DFT results

| Compound | Case | Functional | Remark | Result |
|---|---|---|---|---|
| interstitial H atom in the vicinity of the a-SiO<sub>2</sub>/a-InGaZnO<sub>4</sub> interface | z = 5.7 Å into a-SiO<sub>2</sub> (z = 0 at interface 1), nearest bonded atoms 1 O at q = +1 and 1 Si at q = -1 | HSE06 | one site in one model; its depth differs with its charge | net spin magnetic moment in charge state -1 0.00 Bohr magnetons; shortest bond length of the H atom, to Si, charge state -1 1.466 Å; IAO charge of the H atom, charge state -1 -0.17 e |
| Ti adatom on free-standing monolayer 2H-WSe<sub>2</sub> | - | HSE06 | the same atoms are lower as another defect; such sites, shapes and spins missed their lab check | net magnetic moment from spin at q = +2 2 Bohr magnetons; d<sub>min</sub>(Ti–Se) in charge state +2 2.54 Å; z(Ti) − z(outer atomic plane), charge state q = +2 1.59 Å; net Bader charge of Ti in the +2 charge state 1.35 e; net magnetic moment from spin at q = +1 3 Bohr magnetons; d<sub>min</sub>(Ti–Se) in charge state +1 2.62 Å |
| H atom in an interstitial position near the boundary between monoclinic ZrO<sub>2</sub>(001) and amorphous SiO<sub>2</sub> | in monoclinic ZrO<sub>2</sub>, 4.7 Å from interface 1, bonded to 1 O in the +1 charge state and to 3 Zr in the -1 charge state | HSE06 | one site in one model; the H stays a proton, with its electrons on the stack's own atoms | net spin magnetic moment in charge state 0 1 Bohr magnetons; shortest bond length of the H atom, to O, charge state 0 0.964 Å; IAO charge of the H atom, charge state 0 0.37 e; largest atomic Hirshfeld spin population, on Zr, charge state 0 0.33 Bohr magnetons |
| N_W in free-standing monolayer WSi<sub>2</sub>N<sub>4</sub> | - | HSE06 | such sites, shapes and spins missed their lab check | net magnetic moment from spin at q = +1 0.0 Bohr magnetons; net magnetic moment from spin at q = 0 1 Bohr magnetons; net magnetic moment from spin at q = -1 0.0 Bohr magnetons; net magnetic moment from spin at q = -2 1 Bohr magnetons |
| SiO2 on Si(001) | Si dangling bond (backed by three Si, a model of the Pb1 centre) with N in place of the Si near the interface, 0.7 Å into the Si from interface 2 | HSE06 | one site in one model | net spin magnetic moment in charge state 0 0.00 Bohr magnetons; shortest bond length of the N atom, to Si, charge state 0 1.786 Å; IAO charge of the N atom, charge state 0 -1.02 e |
| interstitial H in the Si<sub>3</sub>N<sub>4</sub>/Si(001) interface region | Δz = 1.0 Å into Si from interface 1, 1 N bonded in the +1 state, 1 Si in the -1 state | HSE06 | one site in one model | net spin magnetic moment in charge state 0 1 Bohr magnetons; shortest bond length of the H atom, to Si, charge state 0 1.498 Å; IAO charge of the H atom, charge state 0 -0.13 e; largest atomic Hirshfeld spin population, on Si, charge state 0 0.46 Bohr magnetons |
| regular C-C bond with added O near the interface of SiO2 on the polar faces of 4H-SiC (model 4) | Si-face (0001) 4H-SiC under study at interface 1 with SiO<sub>2</sub>, defect depth 1.1 Å in the 4H-SiC | HSE06 | one site in one model; the defect moves or rebonds away from this site | net spin magnetic moment in charge state 0 0.00 Bohr magnetons; shortest bond length of the O atom, to H, charge state 0 0.963 Å; IAO charge of the O atom, charge state 0 -0.55 e |
| O vacancy with 2 added F atoms near the amorphous HfO<sub>2</sub>/amorphous InGa<sub>3</sub>Zn<sub>2</sub>O<sub>8</sub> interface | in the amorphous HfO<sub>2</sub>, 1.0 Å away from interface 1 | HSE06 | one site in one model | net spin magnetic moment in charge state +1 1 Bohr magnetons; largest atomic Hirshfeld spin population, on O, charge state +1 0.56 Bohr magnetons |
| substitutional defect Se_S in an unsupported 2H-MoS<sub>2</sub> sheet one monolayer thick | - | HSE06 | such sites, shapes and spins missed their lab check | net magnetic moment from spin at q = 0 0.0 Bohr magnetons; d<sub>min</sub>(Se–Mo) in charge state 0 2.51 Å; net Bader charge of Se in the 0 charge state -0.45 e |
| missing O atom near the interface of a Si<sub>4</sub>O<sub>5</sub>N<sub>2</sub> film on Si(001) | 0.6 Å deep in the a-Si<sub>4</sub>O<sub>5</sub>N<sub>2</sub> layer measured from interface 1, bonded to 2 Si | HSE06 | one site in one model | net spin magnetic moment in charge state -2 0.00 Bohr magnetons; shortest Si-Si distance across the vacancy in charge state -2 4.18 Å |
| interstitial H near the interface of amorphous Al2O3 on amorphous InGaZn4O7 | 6.9 Å into the amorphous InGaZn4O7 from interface 2, bonded to 1 O at charge +1, bonded to 1 In + 1 Zn at charge -1 | HSE06 | one site in one model | net spin magnetic moment in charge state +1 0.00 Bohr magnetons; shortest bond length of the H atom, to O, charge state +1 0.968 Å; IAO charge of the H atom, charge state +1 0.38 e |
| O2 on P's site in free-standing monolayer phosphorene | - | HSE06 | such sites, shapes and spins missed their lab check | net magnetic moment from spin at q = +1 0.0 Bohr magnetons; net magnetic moment from spin at q = 0 1 Bohr magnetons; net magnetic moment from spin at q = -1 0.0 Bohr magnetons |
| Fe_Hf in free-standing monolayer 1T-HfS<sub>2</sub> | - | HSE06 | such sites, shapes and spins missed their lab check | net magnetic moment from spin at q = 0 4 Bohr magnetons; d<sub>min</sub>(Fe–S) in charge state 0 2.37 Å; net Bader charge of Fe in the 0 charge state 1.35 e; net magnetic moment from spin at q = -1 5 Bohr magnetons; d<sub>min</sub>(Fe–S) in charge state -1 2.50 Å; net Bader charge of Fe in the -1 charge state 1.43 e |
| C on B's site beside P on N's site in free-standing monolayer h-BN | - | HSE06 | such sites, shapes and spins missed their lab check | net magnetic moment from spin at q = +1 0.0 Bohr magnetons; d<sub>min</sub>(C–N) in charge state +1 1.35 Å; net Bader charge of C in the +1 charge state 0.52 e; d<sub>min</sub>(P–C) in charge state +1 1.78 Å; net Bader charge of P in the +1 charge state 0.00 e; net magnetic moment from spin at q = 0 1 Bohr magnetons |
| substitutional V at the W site in freestanding monolayer 2H-WS<sub>2</sub> under 2% biaxial tensile strain | - | HSE06 | such sites, shapes and spins missed their lab check | net magnetic moment from spin at q = +1 0.0 Bohr magnetons; d<sub>min</sub>(V–S) in charge state +1 2.36 Å; net magnetic moment from spin at q = 0 1 Bohr magnetons; d<sub>min</sub>(V–S) in charge state 0 2.38 Å; net Bader charge of V in the 0 charge state 1.46 e; net magnetic moment from spin at q = -1 0.0 Bohr magnetons |
| interstitial O atom in the vicinity of the a-HfO<sub>2</sub>/a-In<sub>3</sub>GaZn<sub>2</sub>O<sub>8</sub> interface | charge-dependent bonding (+2: 2 Hf + 1 O, -2: 3 Hf), 5.9 Å within a-HfO<sub>2</sub> from interface 1 | HSE06 | one site in one model | net spin magnetic moment in charge state +1 1 Bohr magnetons; shortest bond length of the O atom, to Hf, charge state +1 2.096 Å; IAO charge of the O atom, charge state +1 -0.65 e; largest atomic Hirshfeld spin population, on O, charge state +1 0.55 Bohr magnetons |
| V_O with added F near the a-HfO<sub>2</sub>/a-InGaZnO<sub>4</sub> interface | in the amorphous HfO<sub>2</sub>, 1.9 Å away from interface 1 | HSE06 | one site in one model | net spin magnetic moment in charge state +1 0.00 Bohr magnetons; shortest bond length of the F atom, to Hf, charge state +1 2.138 Å; IAO charge of the F atom, charge state +1 -0.48 e |
| O vacancy near where Al<sub>2</sub>O<sub>3</sub> meets the (0001) face of 4H-SiC | a-Al<sub>2</sub>O<sub>3</sub>/4H-SiC(000-1) C-face, interface 2, 1.8 Å into the a-Al<sub>2</sub>O<sub>3</sub>, site bonded to 3 Al | HSE06 | one site in one model | net spin magnetic moment in charge state -2 0.00 Bohr magnetons; shortest Al-Al distance across the vacancy in charge state -2 2.49 Å |
| an O vacancy near the interface of SiO2 on Si0.5Ge0.5(001) strained to Si | 2.1 Å into the amorphous SiO2 from interface 2, at a site bonded to 2 Si | HSE06 | one site in one model | net spin magnetic moment in charge state 0 0.00 Bohr magnetons; shortest Si-Si distance across the vacancy in charge state 0 2.56 Å |
| an O vacancy with added 2 F near the interface of amorphous HfO2 on amorphous In2O3 | 2.0 Å into the amorphous HfO2 from interface 1 | HSE06 | one site in one model | net spin magnetic moment in charge state 0 0.00 Bohr magnetons |
| one Ar atom on free-standing monolayer 1H-MoS2 with two neighbouring S vacancies in the upper face | in its physisorption well on the upper side | r2SCAN+rVV10 | - | net magnetic moment 0.00 Bohr magnetons |
| Cl_N in free-standing monolayer β-ZrNCl | - | HSE06 | the same atoms are lower as another defect; such sites, shapes and spins missed their lab check | net magnetic moment from spin at q = +2 0.0 Bohr magnetons; net magnetic moment from spin at q = +1 1 Bohr magnetons; net magnetic moment from spin at q = 0 0.0 Bohr magnetons |
| an O vacancy near the interface of amorphous Al2O3 on amorphous InGa3Zn2O8 | 6.5 Å into the amorphous InGa3Zn2O8 from interface 2, at a site bonded to 1 Ga + 2 In + 1 Zn | HSE06 | one site in one model | net spin magnetic moment in charge state +1 1 Bohr magnetons; minimum Ga-Zn distance across the vacancy (q = +1) 2.99 Å; largest atomic Hirshfeld spin population, on Zn, charge state +1 0.28 Bohr magnetons |
| interstitial H near the interface of HfO2 on Si(001) | 3.7 Å into the Si from interface 1, the upper (001) face of Si against HfO2, bonded to 2 Si at charge +1, bonded to 1 Si at charge -1 | HSE06 | one site in one model | net spin magnetic moment in charge state 0 1 Bohr magnetons; shortest bond length of the H atom, to Si, charge state 0 1.622 Å; IAO charge of the H atom, charge state 0 -0.11 e; largest atomic Hirshfeld spin population, on Si, charge state 0 0.25 Bohr magnetons |
| Ga vacancy near the interface of Al2O3 on GaN(0001) | GaN side of interface 2, the N-face (000-1) of GaN facing Al<sub>2</sub>O<sub>3</sub>, 1.6 Å in, 4 N neighbours | HSE06 | one site in one model; the defect moves or rebonds away from this site | net spin magnetic moment in charge state +3 0.00 Bohr magnetons; shortest N-N distance across the vacancy in charge state +3 1.27 Å |
| near-interfacial O_i defect in a SiO<sub>2</sub>/Si<sub>3</sub>N<sub>4</sub> stack | 2.4 Å from interface 1 in a-Si<sub>3</sub>N<sub>4</sub>, bonded to 2 Si for q = 0 and to 2 Si for q = -2 | HSE06 | one site in one model | net spin magnetic moment in charge state 0 0.00 Bohr magnetons; shortest bond length of the O atom, to Si, charge state 0 1.622 Å; IAO charge of the O atom, charge state 0 -0.91 e |
| one O atom on free-standing monolayer h-BN with a single N vacancy | the relaxed defect's two sides differ, and one is called the upper, where it lands from above | rev-vdW-DF2 on r2SCAN+rVV10 geometries | - | net magnetic moment 1 Bohr magnetons |
| copper adatom on free-standing single-layer 1T-PtSe<sub>2</sub> | - | HSE06 | such sites, shapes and spins missed their lab check | net magnetic moment from spin at q = +1 0.0 Bohr magnetons; d<sub>min</sub>(Cu–Se) in charge state +1 2.46 Å; z(Cu) − z(outer atomic plane), charge state q = +1 1.29 Å; net Bader charge of Cu in the +1 charge state 0.50 e; net magnetic moment from spin at q = 0 1 Bohr magnetons; d<sub>min</sub>(Cu–Se) in charge state 0 2.30 Å |
| an O vacancy with 2 N in place of 2 O beside it near the interface of amorphous Al2O3 on amorphous In3GaZn2O8 | 0.4 Å into the amorphous In3GaZn2O8 from interface 1 | HSE06 | one site in one model | net spin magnetic moment in charge state +3 1 Bohr magnetons; largest atomic Hirshfeld spin population, on N, charge state +3 0.55 Bohr magnetons |
| an adatom of Te on free-standing monolayer 2H-MoTe2 | - | HSE06 | may be a broken-symmetry spin state; such sites, shapes and spins missed their lab check | net magnetic moment from spin at q = -1 1 Bohr magnetons |
| an O vacancy near the interface of SiO2 on GaN(1-100) | 5.4 Å into the amorphous SiO2 from interface 2, at a site bonded to 2 Si | HSE06 | one site in one model | net spin magnetic moment in charge state +1 1 Bohr magnetons; shortest Si-Si distance across the vacancy in charge state +1 3.00 Å; largest atomic Hirshfeld spin population, on Si, charge state +1 0.34 Bohr magnetons |
| free-standing graphene with a single C vacancy | in a periodic sheet of 71 atoms | RPBE-D3(0) on r2SCAN+rVV10 geometries | - | net magnetic moment 1.96 Bohr magnetons |